DFT results

We ran PBEsol on RbLaO2 [R-3m] (constrained to the KLaO2 lattice) and found that its hole eff. mass (directional harmonic avg.) is 1.095 m0.
When LiGaF4 [Cmmm] is calculated with PBEsol+SOC, the hole eff. mass (directional harmonic avg.) is 2.998 m0.